First-principles data

compound, space group, system, method, remark, result
CoSi(100) slab with one Sb atom substituted at the Co site 3.0 Å below its Co/Si-terminated surface, -, -, RPBE on rescaled rev-vdW-DF2 geometries, "the same calculation in rev-vdW-DF2 missed its lab check on pure metals; the clean slab may be magnetic; run without spin, though it may be magnetic; metastable, as a structure with a displaced host atom lies over 1 eV lower", "substitution energy of Sb for Co (Sb referenced to gas-phase SbH3 minus 3/2 H2, Co to ferromagnetic bulk Co) 3.57 eV"
gas-phase reaction TaBr5 + HF → TaFBr4 + HBr, -, -, PBE0-D3(BJ), -, enthalpy change of the reaction at 298 K -22.4 kJ/mol; molar reaction entropy Δ_rS_m at 298 K and 1 bar 12 J/(mol K)
amorphous InGaZnO4 (cooled at 270 K/ps), -, "O atom (bonded to 1 In and 3 Zn; 2.56 Å from the defect) at an O vacancy (charge +2; the missing O was bonded to 1 In, 2 Ga and 1 Zn; nearest metals Ga at 2.1 Å, In at 2.2 Å, Ga at 2.3 Å, Zn at 2.4 Å and Ga at 3.6 Å)", r²SCAN, such values missed their lab check; a learned potential made the glass, C_Q (e²qQ/h) of ¹⁷O 2.12 MHz; quadrupolar asymmetry parameter η_Q 0.29
R3m-structured InGaZnO4 with 7.7×10²⁰ Ta atoms per cubic centimeter in place of 6.25% of its Ga atoms, -, "periodically doped crystal, Ga and Zn segregated by layer, neutral dopants, cell held at the pristine r2SCAN size and shape, no spin-orbit interaction", r²SCAN, not checked against measurements, Fermi level position with respect to the conduction band edge (E_F − E_c) 1.382 eV
Gd-doped 180° (100) domain wall (Gd on the Hf site) in the polar orthorhombic Pca2_1 phase of Hf0.5Zr0.5O2, -, "with the tetragonal pattern reversed and the polar layers in register, cations ordered in planes that alternate along c, charge -1, defect at (0, 0, 0) of the non-polar parent's cell, one defect per 51 Å² of wall", PBEsol on r²SCAN+rVV10 geometries, "not checked against measurements; uncorrected for its images' field, which can attract the wall", "defect binding energy at the domain wall, where positive values favour binding 0.157 eV; magnitude of ΔE between the domains on either side of the wall 0.004 eV"
gas-phase dipolar dissociation e⁻ + NiCl → Ni⁺ + Cl⁻ + e⁻, -, -, r²SCAN-D4//ωB97X-D3(BJ), not checked against measurements; the double hybrid and the other functionals disagree, thermodynamic threshold (T = 0 K) 8.51 eV
Si–H cleavage reaction of SiH3-H with OH⁻ in water, -, "1 M etchant, 3 more waters treated explicitly, associative channel", LC-ωPBE-D3(BJ)/SMD//B3LYP-D4, this method missed its lab check, "ΔG of the reactant complex vs. separated reactants (25 °C) 28.2 kJ/mol; ΔG_TS1 relative to the sum of the isolated reactants (Si–O bond making, T = 25 °C) 56.3 kJ/mol; ΔG for forming the first intermediate, an adduct, from the separate reactants at 25 °C 42.4 kJ/mol; Gibbs free energy of TS2 (Si–H bond cleavage) relative to the separated reactants at 25 °C 72.5 kJ/mol; Gibbs free energy of the second intermediate (bond cleaved, new group on the central atom) relative to the separated reactants at 25 °C 51.9 kJ/mol; relative Gibbs energy of the third transition state (hydrogen transfer, 25 °C, separated reactants = 0) 54.4 kJ/mol"
β-Si3N4(0001) bearing 6.0 NH2 groups and 6.0 NH groups per nm², -, "reaction N-H* + AlEt3 → N-AlEt2* + C2H6 (first ligand exchange), 1.50 nm² supercell", transition-state theory on ωB97M-V//r²SCAN+rVV10, r2SCAN+rVV10 missed its lab check on barriers, log10 of the rate constant in s⁻¹ from the adsorbed state at 100 °C -4.1; log10 of the rate constant in s⁻¹ from the adsorbed state at 200 °C -0.6; log10 of the rate constant in s⁻¹ from the adsorbed state at 300 °C 1.7; log10 of the rate constant in s⁻¹ from the adsorbed state at 400 °C 3.3
splitting of CH2CN* into CH2* and CN* on the TaSi2(10-12) surface with silicon as the outermost layer, -, -, rev-vdW-DF2, this method missed its lab check; the surface itself rearranges, E_a from the adsorbed reactant 0.45 eV
gaseous MoBr⁻, -, "septet, anion of: molybdenum monobromide", ωB97M-V//ωB97X-D3(BJ), "the quintet is spin-contaminated, so the true gap may differ much", quintet electronic energy relative to the septet 0.18 eV
La2Ni2Zn, Immm, r2SCAN-optimized geometry with lattice parameters a < b < c, LAK + Boltzmann transport with a constant relaxation time, the same calculation in r2SCAN missed its lab check on Hall coefficients for a constant mean free path; a component's sign depends on the scattering that is assumed, "ordinary R_H at 295 K (H ∥ a, low-field limit, negative if electron-like) 4.08 ×10⁻¹⁰ m³/C; low-field Hall coefficient R_0 for H ∥ b at T = 295 K 5.49 ×10⁻¹⁰ m³/C; ordinary weak-field Hall coefficient at 295 K with the field along the c axis (negative for electron-like carriers) 6.62 ×10⁻¹⁰ m³/C; ordinary ⟨R_H⟩ (295 K, B → 0, orientation average) 5.40 ×10⁻¹⁰ m³/C"
gas-phase dissociative ionization e⁻ + HMe-amd → CH3NC(CH3)NH⁺ (rearranged) + CH3 + 2 e⁻, -, "parent molecule: N,N'-dimethylacetamidine", ωB97M-V//ωB97X-D3(BJ), -, thermodynamic threshold (T = 0 K) 9.67 eV
the reaction OH* → H* + O* on Cu(111), -, -, r²SCAN+rVV10//rev-vdW-DF2, the same calculation in rev-vdW-DF2 missed its lab check, E_a from the adsorbed reactant 1.73 eV
+2 charge state of the peroxide created when holes self-trap in amorphous 1:3:6 In-Ga-Zn oxide, -, "on atoms up to a few Å from an O site at the VB top, whose original bonds to Zn measured 1.87, 1.91 and 1.92 Å, Fermi level at the CB bottom, compared with the defect-free film", DD-PBE0, "a learned potential made the glass; not checked against measurements, and a related check on crystals missed; one site in one model", E_f (q = +2) 5.19 eV
an extra Ag atom in amorphous TaC, -, "relaxed from the largest voids, mean over sites", r²SCAN, this method missed its lab check; a learned potential made the glass; other atoms move most in some hops; the glass settled further at some sites; some hops don't start from their lowest state; single hops understate the barrier to diffusion, energy barrier of the most facile single hop 1.63 eV; E_sol at the TS of the minimum-barrier hop (vs. bulk Ag) 2.67 eV
"amorphous MoO3 slab with a surface OH density of 4.1 per nm², modeling the native oxide on molybdenum", -, "reaction O-H* + MoO2Br2 → O-MoO2Br* + HBr, supercell area 1.46 nm², p_gas = 10 Pa", transition-state theory on HSE06-D3(BJ)//r²SCAN+rVV10, "r2SCAN+rVV10 missed its lab check on sticking probabilities; an upper limit; from a constrained structure, not a true saddle; one patch of a glass that a learned potential made; with estimated vibrations", Arrhenius activation energy of the reaction from the adsorbed state at 250 °C 1.01 eV; decadic logarithm of the rate coefficient in s⁻¹ for reaction out of the adsorbed state at 250 °C 3.0; log10 γ (γ = reaction probability per collision) at 250 °C -7.7
chlorine atom replacing selenium in a free-standing 2H-MoSe2 monolayer, -, -, HSE06, a charge is only barely stable; such values missed their lab check, transition level ε(-1/0) measured from the VBM 1.96 eV; transition level ε(-1/0) measured down from the CBM 0.02 eV; CTL (0/-1) w.r.t. vacuum -3.77 eV
the reaction CFO* → CF* + O* on W(110), -, -, optB88-vdW//rev-vdW-DF2, the same calculation in rev-vdW-DF2 missed its lab check, E_a from the adsorbed reactant 0.23 eV
the gas-phase silylation CrO2Cl2 + Si2H6 → CrO2(SiH3)Cl + SiH3Cl, -, -, ωB97X-D3(BJ), -, entropy of the singlet transition state relative to the separated reactants at 298 K and 1 bar -170.7 J/(mol K); ΔZPVE from the separated reactants to the singlet TS 7.6 kJ/mol
gas-phase InH3 fragmenting into InH2 and atomic hydrogen, -, -, ωB97M-V//ωB97X-D3(BJ), not checked against measurements, energy required to break the bond at T = 0 K 3.06 eV
amorphous SiO2 surface bearing 4.1 OH groups per nm², -, "reaction O-[C4H12NSi]* + Hf(MeCp)2Me2 → O-Hf(MeCp)2Me* + [C4H12NSi]Me (Hf(MeCp)2Me2 = dimethylbis(methylcyclopentadienyl)hafnium) at a full inhibitor layer of bis(dimethylamino)dimethylsilane (bound by SiMe2(NMe2)2 + H* → SiC4H12N* + C2H7N; 2.1 per nm²), less one molecule per cell,, surface cell area 1.45 nm²", HSE06-D3(BJ)//r²SCAN+rVV10, not checked against measurements; one patch of a glass that a learned potential made; the reference layer relaxed to a lower form; the slab has a lower form, "energy change of reaction from isolated reactants to adsorbed products 0.12 eV; reaction energy including product desorption, relative to the separated reactants -0.47 eV"
the gas-phase dissociative ionization e⁻ + C2H3F → CHF + CH2⁺ + 2 e⁻, -, parent molecule: fluoroethylene, r²SCAN-D4//ωB97X-D3(BJ), -, thermodynamic threshold (T = 0 K) 17.37 eV
clean Mo(110), -, "reaction MoOCl4 → MoOCl4* (between the inhibitors) at a full inhibitor layer of butanethiol (bound by BuSH → C4H9S* + ½ H2; 5.9 per nm²), surface cell area 1.54 nm²", rev-vdW-DF2//r²SCAN+rVV10, "not checked against measurements; the inhibitors move aside, over an unknown barrier; the top may be a constrained point on the way into the layer", TS energy relative to separated reactants 0.73 eV
ZnCl2_ads on cobalt (0001), -, -, optB88-vdW//rev-vdW-DF2, "the same calculation in rev-vdW-DF2 missed its lab check on binding energies; some starts fell apart, so it may be short-lived", harmonic Gibbs free energy of adsorption at 10 Pa and 200 °C -0.49 eV; harmonic Gibbs free energy of adsorption at 10 Pa and 300 °C -0.27 eV; harmonic Gibbs free energy of adsorption at 10 Pa and 400 °C -0.05 eV